DFT results

orthorhombic ordered Mg0.5Cd0.5P2 [F222], carriers: holes, per-atom: 0.1 by GGA-PBEsol -> superconducting temperature with 0.1 holes per atom 13.1 K, superconducting temperature by anisotropic theory with 0.1 holes per atom 15.1 K, electron-phonon coupling λ with 0.1 holes per atom 1.15, logarithmic mean energy of the phonons that couple with 0.1 holes per atom 13.0 meV
monoclinic Sr2PaP3 [C2/m] by r²SCAN -> electronic permittivity by r2SCAN 9.90
orthorhombic Y3SbTe2 [Immm], (103) face by r²SCAN+rVV10 -> surface energy 0.63 J/m2
C-type yttrium oxide by r²SCAN for the defects, against the other code's G0W0 band edges -> p-type doping limit above G0W0's valence-band top 1.21 eV, n-type doping limit below G0W0's conduction-band bottom 0.00 eV
Cu3Zn3In [I4mm] by r²SCAN -> net magnetic moment 0.00 μB/atom
cubic barium titanate [Pm-3m], gap: HSE06, wavelength: 589, thickness: 500 by r²SCAN with independent particles and HSE06's gap, at 589 nm -> refractive index at 589 nm, if that lies below the direct gap 2.41, birefringence at 589 nm, if that lies below the direct gap 0.000
triclinic HfGe4S6 [P-1] by a fit to the RPA's screening (on r²SCAN's bands) -> inverse range of the screening 1.23 Å⁻¹
NaNbSiO5 [P21/c] by r²SCAN -> volume 12.2 Å³/atom
ZrSn3O8 [Pmmm] by HSE -> calculated band gap 3.36 eV
hexagonal Y2BiTe [P63/mmc], spin-orbit: if heavy by the Boltzmann equation for a metal (on r²SCAN's electron-phonon coupling, with PBEsol's spin-orbit correction) -> phonon-limited resistivity at 300 K 38.31 μΩ cm, phonon-limited resistivity at 300 K along the best direction in r2SCAN, with any correction for spin-orbit coupling 33.28 μΩ cm, ratio of the highest to the lowest resistivity by direction in r2SCAN, with any correction for spin-orbit coupling 1.65, mean free path of electrons at 300 K in r2SCAN, with any correction for spin-orbit coupling 6.3 nm, Drude lifetime of the electrons at 300 K in r2SCAN, with any correction for spin-orbit coupling 11.9 fs, resistivity at 300 K of a square wire 8 nm wide in r2SCAN, with any correction for spin-orbit coupling 52.1 μΩ cm
rhombohedral Mg3NbN3F [R3m] by r²SCAN -> formation energy -1.51 eV/atom
tetragonal ordered Mg0.2Cd0.8Cu [P4/mmm], (210) face by r²SCAN -> surface energy 1.11 J/m2